Calculated properties

| Formula | Symmetry | Theory | Result | lab value |
|---|---|---|---|---|
| Ba3SrNb2O9 | P63/m | r2SCAN+rVV10 | ρ 5.63 g cm⁻³; formation energy with respect to competing phases -18 meV per atom; cohesive energy (E_coh) 6.43 eV/atom | - |
| hexagonal NaSn₂ | P6/mmm, no. 191 | r²SCAN | ρ 5.52 g cm⁻³; cohesive energy (E_coh) 2.69 eV/atom; density of states at the Fermi level 0.33 per eV per atom | - |
| monoclinic BeO₆P₂ | C2, no. 5 | r2SCAN+rVV10 | ρ 2.22 g cm⁻³; formation energy with respect to competing phases 43 meV per atom; cohesive energy (E_coh) 5.61 eV/atom | - |
| orthorhombic K₂NiP₂ | Cmcm, no. 63 | r2SCAN+rVV10 | ρ 2.77 g cm⁻³; formation energy with respect to competing phases -31 meV per atom; cohesive energy (E_coh) 3.35 eV/atom | - |
| tetragonal BaCd₄Mg₄ | I4/mmm, no. 139 | r2SCAN+rVV10 | ρ 5.03 g cm⁻³; formation energy with respect to competing phases 20 meV per atom; cohesive energy (E_coh) 1.83 eV/atom; density of states at the Fermi level 0.39 per eV per atom | - |
| NaPdH | P4/mmm | GGA-PBEsol | ρ 5.35 g cm⁻³; density of states at the Fermi level 0.16 per eV per atom | - |
| monoclinic S₂Sb | C2/m, no. 12 | r2SCAN+rVV10 | ρ 4.09 g cm⁻³; formation energy with respect to competing phases 21 meV per atom; cohesive energy (E_coh) 3.23 eV/atom | - |
| tetragonal BiKO₆Ti₂ | P4mm, no. 99 | r²SCAN | ρ 5.74 g cm⁻³; cohesive energy (E_coh) 5.61 eV/atom | K0.5Bi0.5TiO3 (alloy, tetragonal, P4mm): density 5.77 g/cm³ (ceramic, 298 K, X-ray density, powder XRD Rietveld) |
| orthorhombic LiMo₃Se₃ | Imma, no. 74 | r2SCAN+rVV10 | ρ 6.18 g cm⁻³; cohesive energy (E_coh) 4.64 eV/atom; density of states at the Fermi level 0.07 per eV per atom | - |
| tetragonal BaSrZn | I4mm, no. 107 | GGA-PBE | ρ 3.98 g cm⁻³; formation energy with respect to competing phases 3 meV per atom; cohesive energy (E_coh) 1.67 eV/atom; density of states at the Fermi level 1.01 per eV per atom | - |
| tetragonal BaPdSi₃ | I4mm, no. 107 | r²SCAN | ρ 5.46 g cm⁻³; formation energy with respect to competing phases 28 meV per atom; cohesive energy (E_coh) 4.53 eV/atom; density of states at the Fermi level 0.35 per eV per atom | - |
| cubic MgP | F4̄3m, no. 216 | r²SCAN | ρ 1.81 g cm⁻³ | - |
| tetragonal BiBrO₂Ra | I4₁/amd, no. 141 | r2SCAN+rVV10 | ρ 7.59 g cm⁻³; formation energy with respect to competing phases 7 meV per atom; cohesive energy (E_coh) 4.40 eV/atom | - |
| trigonal ordered Mg₀.₅Zn₀.₅O₂H₂ | P3̄m1, no. 164 | rev-vdW-DF2 | ρ 3.20 g cm⁻³; formation energy with respect to competing phases 27 meV per atom | - |
| defect chalcopyrite Al₂HgSe₄ | - | r2SCAN+rVV10 | ρ 5.30 g cm⁻³; formation energy with respect to competing phases -33 meV per atom; cohesive energy (E_coh) 3.53 eV/atom | Al2HgSe4 (spinel, Fd-3m): density 6.06 g/cm³ (metastable high-pressure phase, X-ray density) |
| monoclinic Au₃Cs₄Pt | P2/m, no. 10 | r2SCAN+rVV10 | ρ 7.29 g cm⁻³; formation energy with respect to competing phases 22 meV per atom; cohesive energy (E_coh) 2.85 eV/atom; density of states at the Fermi level 0.42 per eV per atom | - |